formula & space group & system & functional & remark & minimum Ga-N bond length in the N core [angstrom] & largest Ga–N bond distance at the N core [angstrom] & d_N-N (N core) [angstrom] \\
\hline
GaN (gallium nitride) & P63mc & Frank-Shockley partial with b = 1/6⟨20-23⟩, Burgers vector 1/6⟨2-203⟩, line along ⟨11-20⟩, fault plane (0001), core structure: 5/7 ring, with every atom fourfold, dipole array with cores 16 Å apart & r²SCAN & not checked against measurements & 1.86 & 2.09 & 1.53 \\